{"formula": "Rh_Ti in C49-TiSi2(021) (Si termination, site depth 4.5 Å)", "case": "lattice constants in the order a < c < b", "xc": "rev-vdW-DF2", "remark": "the real surface would probably be partly covered by its own adatoms", "height of Rh above the clean surface's top atoms [Å]": -4.41, "displacement of Rh from the lattice site [Å]": 0.30, "distance from Rh to the nearest Si [Å]": 2.46, "Bader charge of Rh [e]": -0.81, "largest displacement of a host atom [Å]": 0.09}